DFT results

Compound	Symmetry	Functional	Maximum thickness-shear electromechanical coupling coefficient k² [%]	Largest effective transverse piezoelectric coefficient of a clamped film [C m⁻²]	Energy-harvesting figure of merit FOM_max [GPa]
hexagonal SrAs	P-6m2	r2SCAN+rVV10 and r2SCAN	1.6	0.25	0.78
monoclinic AuGeAs	C2	DFT (r2SCAN)	0.6	0.34	0.41
orthorhombic Sr(VO)2(PO4)2	Fdd2	r2SCAN+U and HSE06	2.8	0.53	3.0
MgZnSe2	Cm	r2SCAN+rVV10 and r2SCAN	1.5	0.18	0.5
rhombohedral Na6Pb3P4S16	R3m	DFT (r2SCAN)	2.5	0.32	0.82
triclinic MnGa2Te3S	P1	r2SCAN+rVV10 and PBEsol+U	0.3	0.12	0.14
CdZn4Se4S	Imm2	DFT (r2SCAN)	0.2	0.08	0.1
monoclinic CrTiVSe4	Cm	r2SCAN and PBEsol+U	0.4	0.29	0.61
Cd5SeS4	R3m	r2SCAN+rVV10 and r2SCAN	4.9	0.36	1.6
monoclinic ordered Bi2Te1.5Se1.5	Cm	r2SCAN+rVV10 and r2SCAN	0.3	0.22	0.07
monoclinic Ba8In8O19	Cm	DFT (r2SCAN)	2.1	0.65	2.4
rhombohedral Cu3VTe3S	R3m	DFT (r2SCAN)	1.1	0.19	0.41